First-principles data

hydroxylated (101) surface of α-cristobalite SiO2, 4.9 OH nm⁻², all single silanols, reaction O-H* + Co(acac)2 → O-Co(acac)* + Hacac (first ligand exchange), 1.63 nm² simulation cell
functional: r2SCAN+rVV10
ZPE correction to the activation barrier, relative to the adsorbed state: -0.06 eV

(OH + H)/Si(100)-(2×1) at one pair per dimer with all OH along the same edge of the row, reaction O-H* + O-GaMe2* → (O)2GaMe* + CH4 (later ligand exchange; following O-H* + GaMe3 → O-GaMe2* + CH4; the grafted Ga is bonded to one O and one OH of the surface), computational cell spanning 1.18 nm^2
functional: r2SCAN+rVV10
ZPE correction to E_a: -0.11 eV
change in zero-point energy on reaction to the separated products: -0.03 eV

H-terminated Ge(100)-(2×1) with one H per dimer atom, reaction Ge-H* + Zr(NMe2)4 → Ge-NMe2* + ZrH(NMe2)3 (ligand's swap with surface hydrogen), 1.28 nm² simulation cell
functional: r2SCAN+rVV10
ZPE correction to the activation barrier, relative to the adsorbed state: 0.01 eV
zero-point vibrational energy (ZPVE) correction to the TS energy, relative to the separated reactants: 0.02 eV
ZPE correction to the adsorption energy of the unreacted adsorbed state: 0.01 eV
zero-point energy correction to the reaction energy from the separated reactants to the separated products: -0.01 eV

amorphous Si2N2O with 1.7 NH2, 3.4 OH and 3.4 NH per nm², etch step (*NH)2(*O)Si(OH) + H2O(g) + H2O(g) → (*NH)(*O)Si(OH)2 + *NH2 + H2O(g) (H2O breaking the Si-N back bond, with a second H2O as the proton's relay), at the Si that starts bonded to O at 1.62, O at 1.66, N at 1.70 and N at 1.73 Å, whose 1.73 Å bond breaks, 1.18 nm² cell
functional: r2SCAN+rVV10
remark: one patch of a glass that a learned potential made; one site of one small amorphous model; the surface is metastable, as it has a lower form
zero-point energy correction to the barrier relative to the adsorbed reactant: -0.08 eV
zero-point vibrational energy (ZPVE) contribution to the transition state energy relative to isolated reactants: 0.14 eV
ΔZPE for co-adsorption of both molecules prior to reaction: 0.22 eV

β-Si3N4(0001) surface with 6.0 NH2 and 6.0 NH groups per nm², etch step (*N)2TiF2 + HF(g) + H2O(g) → (*N)TiF3 + *NH + H2O(g) (HF breaking the Ti-N back bond, with H2O as the proton's relay; once the site has reacted with 1 HF; Ti in place of the reacting Si atom; the site also has a dative bond to *NH2), in-plane supercell area: 1.50 nm2
functional: r2SCAN+rVV10
ZPE correction to the activation energy from the adsorbed state: -0.06 eV
ZPE correction to E_TS (referenced to separated reactants): 0.08 eV
zero-point energy correction to the reaction energy, from separated reactants to separated products: 0.13 eV

otherwise adsorbate-free InP(110) surface, reaction AsH3(g) + CH3* → AsH2* + CH4(g) (exchange with a surface group; the molecule's H atom bonds to the surface group's C atom, and the rest of the molecule stays on the surface) at a surface In atom, P-H at a neighbouring site, 1.47 nm² periodic surface cell
functional: r2SCAN+rVV10
ZPE correction to the activation barrier, relative to the adsorbed state: -0.07 eV
zero-point vibrational energy (ZPVE) correction to the TS energy, relative to the separated reactants: -0.02 eV
ZPE correction to the adsorption energy of the unreacted adsorbed state: 0.05 eV
zero-point energy correction to the reaction energy from the separated reactants to the separated products: 0.07 eV

clean Al-adatom AlN(000-1)-(2×2) surface, reaction N2H4(g) → NH2* + NH2* (dissociative adsorption; NH2 goes to the Al adatom and NH2 to the N rest atom) at an adatom and the nearest rest atom (bare Al and bare N), 1.00 nm² simulation cell
functional: r2SCAN+rVV10
ZPE correction to the activation barrier, relative to the adsorbed state: -0.10 eV
zero-point vibrational energy (ZPVE) correction to the TS energy, relative to the separated reactants: -0.01 eV
ZPE correction to the adsorption energy of the unreacted adsorbed state: 0.09 eV
ΔZPE of reaction (separated reactants → product): -0.01 eV

diamond (111) face with all other surface sites capped by H atoms, reaction PH3(g) → PH2* + H* (dissociative adsorption) at two neighbouring top atoms (bare C and bare C), 0.88 nm² simulation cell
functional: r2SCAN+rVV10
remark: its electronic state is in doubt
ZPE correction to the activation barrier, relative to the adsorbed state: -0.03 eV